DFT results

the Σ5 (310)[001] symmetric tilt grain boundary in bcc Mo, pulled along its normal at 0 K with the lateral lattice held, 52-site bicrystal 5.2 Å across at its narrowest with boundaries 13 Å apart, 520 eV cutoff, strain counted from the clean bicrystal's length | r2SCAN | most-elongated Mo-Mo bond distance at a strain of 0% 2.53 Å | largest interstitial hole radius at 0% strain, measured to the nearest atom centre 2.2 Å